According to r²SCAN with half a core hole, an O atom (neighbours Ga at 1.83 Å (which has 4 O), Zn at 2.06 Å (4 O), In at 2.14 Å (5 O), Zn at 2.16 Å (5 O); 2.58 Å from the defect) at an O vacancy (charge +2; the missing O was bonded to 2 In and 1 Ga; nearest metals In at 2.2 Å, Ga at 2.3 Å, In at 2.6 Å, In at 3.0 Å and Ga at 3.4 Å) in amorphous In-Ga-Zn-O (In:Ga:Zn = 3:2:1) (broadened by 1 eV, energy scale aligned to the experimental peak of ZnO) (remark: such values missed their lab check; a learned potential made the glass) has an onset of the O K-edge absorption (where the cross-section reaches 0.25 Mb) of 531.86 eV, a centroid of the O K-edge absorption (over 528 to 548 eV) of 538.84 eV and a peak energy of the O K-edge absorption (the only peak) of 537.3 eV.

At the DD-PBE0 on HSE06 geometries level, Mg replacing In complexed with a F interstitial defect in bixbyite indium sesquioxide (Ia-3, #206) (charge -1, spin 1/2, on the In site with 6 O at a mean 2.18 Å, about C1 symmetry, nucleus: In with 6 O at 2.13 to 2.26 Å, 2.26 Å from the atom with the most spin) (remark: a lower, rearranged state exists) shows a quadrupole coupling eQVzz/h of ¹¹⁵In of 99.0 MHz and a net spin on the atom (in its Voronoi cell) of -0.004 electrons.

According to HSE06 on r²SCAN geometries, an O atom (bonded to 2 In and 2 Zn; to 3 In without the defect; 3.12 Å from the defect) at an O vacancy (charge +2; the missing O was bonded to 2 In and 1 Zn; nearest metals In at 2.4 Å, Zn at 2.6 Å, In at 2.8 Å, In at 3.0 Å and In at 3.1 Å) in amorphous In-Zn oxide (In:Zn = 2:1) (remark: such values missed their lab check; a learned potential made the glass) has a quadrupole coupling C_Q of ¹⁷O of 2.53 MHz.

At the optB86b-vdW on r²SCAN geometries level, Cd impurity in niobium(IV) carbide (Fm-3m, #225) (chemical-potential range limited by precipitation of the pure elements or by vacancies forming spontaneously, without other compounds as competing phases) (remark: not checked against measurements; this route is in doubt) shows an equilibrium activation energy of diffusion as an interstitial, from its most stable site (Nb-rich) of 9.23 eV and an equilibrium activation energy of diffusion as an interstitial, from its most stable site (C-rich) of 9.35 eV.

At the HSE06 level, near-interface C_O plus H in an a-Al₂O₃/a-In₃GaZn₂O₈ stack (in the amorphous In₃GaZn₂O₈, 5.3 Å away from interface 1) (remark: one site in one model; its depth differs with its charge; this method missed its lab check) shows an isotropic C-13 hyperfine coupling of the atom with the most spin (charge state +4) of 75.5 MHz.

According to r2SCAN, a Zn atom (bonded to 4 O; to 5 O without the defect; 2.53 Å from the defect) at an O vacancy with one H 3.4 Å away (charge -1; as H on metal; the missing O was bonded to 2 In, 1 Ga and 1 Zn; the metals nearest to the vacant site are In at 1.9 Å, In at 1.9 Å, In at 2.5 Å, Zn at 2.5 Å and Ga at 3.3 Å) in amorphous In-Ga-Zn-O (In:Ga:Zn = 3:1:1) (remark: not checked against measurements; a learned potential made the glass; metals trap two of the electrons, and in HSE06 such forms are almost never as stable as charge +1; without the cell's charged background, about 0.2 eV higher per unit of positive charge; with the core hole its sign may differ) has an initial-state Zn 1s binding-energy shift (relative to its element's mean in the defect-free film) of 0.05 eV and an initial-state Zn 1s binding-energy shift (relative to the same atom without the defect) of 0.01 eV.

At the HSE06 level, Co on B's site in BN (F-43m) (charge 0, spin 1, about Cs symmetry, nucleus: Co with 4 N at 1.77 to 1.79 Å, part of the defect and with the most spin) (remark: transition-metal guests' couplings missed their lab check; the orbital term is left out, and may be large) shows a principal ⁵⁹Co hyperfine value (smallest in size) of 20.9 MHz, a principal ⁵⁹Co hyperfine value (middle in size) of -124 MHz, a principal ⁵⁹Co hyperfine value (largest in size) of -167 MHz and a core-polarization part of the isotropic ⁵⁹Co hyperfine coupling of -185 MHz.

According to r2SCAN, an O atom (bonded to 1 In and 3 Zn; 3.20 Å from the defect) at interstitial H (charge -1; as a hydroxyl; nearest metals Zn at 2.4 Å, Zn at 2.4 Å, Zn at 2.4 Å, Zn at 2.6 Å and Zn at 2.7 Å) in amorphous indium zinc oxide with an atomic In:Zn ratio of 1:5 (remark: such values missed their lab check; a learned potential made the glass; metals trap two of the electrons, and in HSE06 such forms are almost never as stable as charge +1; includes a lasting rearrangement of the glass) has a quadrupole coupling C_Q of ¹⁷O of 1.78 MHz and a field-gradient asymmetry η of 0.53.

According to HSE06, C replacing O complexed with Mg replacing Zr in monoclinic zirconium oxide (P2₁/c, #14) (charge +1, spin 1/2, on the O site with 3 Zr at a mean 2.09 Å, about C1 symmetry, nucleus: Zr with 7 O at 2.10 to 2.20 Å, 3.36 Å from the atom with the most spin) (remark: this charge is never the stable one; the isotropic part lacks core polarization) has an axial ⁹¹Zr hyperfine coupling b (A∥ = a + 2b) of -1.33 MHz.

At the HSE06 on r²SCAN geometries level, a Ga atom (with a share of the trapped electrons; neighbours O at 1.86, 1.88 and 1.96 Å; nearest metal Zn at 2.46 Å; 1.83 Å from the defect) at an O vacancy holding one H (charge -1; as H on metal; the missing O was bonded to 1 Ga and 2 Zn; nearest metals Zn at 1.4 Å, Ga at 1.8 Å, Zn at 2.0 Å, Zn at 3.4 Å and In at 3.6 Å) in amorphous In-Ga-Zn oxide (In:Ga:Zn = 1:1:4) (remark: such values missed their lab check; a learned potential made the glass; it may ionize in a larger cell; metals trap two of the electrons, and in HSE06 such forms are almost never as stable as charge +1) shows a quadrupole coupling C_Q of ⁷¹Ga of -27.2 MHz and a field-gradient asymmetry η of 0.62.

At the HSE06 level, Zn on Sn's site in rutile SnO2 (P42/mnm) (charge -1, spin 1/2, about Cs symmetry, nucleus: O with 2 Sn at 2.13 to 2.16 Å and 1 Zn at 2.28 Å, with the most spin) shows an isotropic ¹⁷O hyperfine coupling a of -50.7 MHz, an axial ¹⁷O hyperfine coupling b (A∥ = a + 2b) of -133 MHz, a quadrupole coupling eQVzz/h of ¹⁷O of -14.0 MHz, a field-gradient asymmetry η of 0.39, a net spin on the atom (in its Voronoi cell) of 0.918 electrons and a net s spin on the atom (in its PAW sphere) of 0.013 electrons.

At the r²SCAN+rVV10 level, a 3-atom Mg cluster on the clean TiSi₂ (C54) (001) surface (most stable structure located, not reacted with the substrate) (remark: this method missed its lab check; rests on an intact structure that is metastable against reacting with the surface; the thin slab distorts; the surface is metastable, as it has a lower form) shows a binding energy per atom against isolated adatoms (positive if bound) of 0.40 eV, an energy to detach one atom as an isolated adatom of 0.76 eV, an energy per atom relative to the bulk metal of 0.18 eV and a binding energy per atom against free atoms (positive if bound) of 1.64 eV.